Computed values

MoHCp2 adsorbed on Mo/Si-terminated tetragonal MoSi2(110) by rev-vdW-DF2 => shortest bond from adsorbate Mo to surface Si 2.46 Å, shortest bond from adsorbate Mo to surface Mo 2.73 Å, shortest bond from adsorbate C to surface Mo 2.49 Å, shortest bond from adsorbate H to surface Mo 1.90 Å, longest Mo-C bond length within the adsorbate 2.40 Å, longest C-C bond length within the adsorbate 1.51 Å